GaP (gallium phosphide), chlorine in an interstitial position (Cl_{i}), in the lowest-energy configuration along its migration path by PBEsol (remark: a rival form or path lies close; not checked against measurements) => isotropic principal value of the elastic dipole (positive if it expands the crystal) (charge -1, Fermi level at the valence band top) 13.0 eV
GaN (gallium nitride), manganese dopant on a gallium site complexed with hydrogen in an interstitial position (Mn_{Ga}–H_{i}), most stable configuration of each charge state by DD-r2SCAN (remark: not checked against measurements) => isotropic principal value of the elastic dipole (positive if it expands the crystal) (charge 0) 12.0 eV
GaSb (gallium antimonide), manganese dopant on a gallium site (Mn_{Ga}), most stable configuration of each charge state by r2SCAN (remark: not checked against measurements) => isotropic principal value of the elastic dipole (positive if it expands the crystal) (charge -1, Fermi level at the valence band top) 1.0 eV
AlAs (aluminum arsenide), chromium dopant on an aluminum site (Cr_{Al}), most stable configuration of each charge state by DD-r2SCAN (remark: not checked against measurements) => isotropic principal value of the elastic dipole (positive if it expands the crystal) (charge +1, Fermi level at the valence band top) 0.1 eV
Ag, substitutional vanadium atom complexed with the vacancy, in the lowest-energy configuration along its migration path by PBEsol (remark: a rival form or path lies close; this method missed its lab check) => isotropic principal value of the elastic dipole (positive if it expands the crystal) -4.7 eV
Ge, substitutional bismuth atom complexed with a substitutional phosphorus atom (Bi_{Ge}–P_{Ge}), most stable configuration of each charge state by DD-r2SCAN (remark: the pair may not be bound) => isotropic principal value of the elastic dipole (positive if it expands the crystal) (charge +2, Fermi level at the valence band top) 7.4 eV
GaAs (gallium arsenide), tantalum dopant on a gallium site (Ta_{Ga}), most stable configuration of each charge state by r2SCAN => isotropic principal value of the elastic dipole (positive if it expands the crystal) (charge 0) 3.6 eV
ZnTe (zinc telluride), bismuth dopant on a zinc site (Bi_{Zn}), most stable configuration of each charge state by r2SCAN (remark: not checked against measurements) => isotropic principal value of the elastic dipole (positive if it expands the crystal) (charge +1, Fermi level at the valence band top) 10.1 eV
zinc-blende InP (F-43m), Au on In's site, in its lowest form at each charge by HSE06 => isotropic principal value of the elastic dipole (positive if it expands the crystal) (charge -2, Fermi level at the valence band top) -2.6 eV
ferrite (Fe), substitutional rhenium atom (Re_{Fe}) by PBEsol (remark: the same calculation in RPBE missed its lab check) => isotropic principal value of the elastic dipole (positive if it expands the crystal) 7.3 eV
rock-salt ZrN (Fm-3m), Nb on Zr's site by r2SCAN (remark: not checked against measurements) => isotropic principal value of the elastic dipole (positive if it expands the crystal) -4.3 eV